Computed values

HSE06 run on O vacancy with added H and OH near the interface of HfO2/SiO2 on Si(001), interface 1 (upper Si(001) against SiO2) + 0.1 Å into a-SiO2 (remark: one site in one model; a metastable level; a lower structure may be missing; this method missed its lab check) finished: +2/+1 trap level above the silicon valence band edge = 0.10 eV
HSE06 run on an O vacancy near the interface of SiO2 on Si(001) (model 3), 0.4 Å into the amorphous SiO2 from interface 1 (remark: one site in one model; one charge is only metastable; this method missed its lab check) finished: +2/0 trap level above the silicon valence band edge = -1.14 eV, +1/0 trap level above the silicon valence band edge = -2.55 eV
HSE06 run on near-interfacial V_N (H added) in Si3N4/Si(001), 0.3 Å from interface 1 on the amorphous Si3N4 side (remark: one site in one model; a metastable level; the passivant doesn't stay bonded at the defect; the defect moves or rebonds away from this site; includes a wider rearrangement of the stack; this method missed its lab check) finished: +2/+1 trap level above the silicon valence band edge = 1.06 eV
HSE06 run on Fe interstitial close to the Si(001)/Si4O5N2 interface, 0.2 Å into the Si from interface 2, bonded to 1 N + 4 Si at charge +2, bonded to 1 N + 5 Si at charge -1 (remark: one site in one model; one charge is only metastable) finished: +1/0 trap level above the silicon valence band edge = 1.15 eV, depth of the (+1/0) transition level below the Si conduction band edge = -0.03 eV, +1/0 trap level above the valence band edge of amorphous Si4O5N2 = 3.36 eV, trap depth below the conduction band of amorphous Si4O5N2, +1/0 transition = 2.64 eV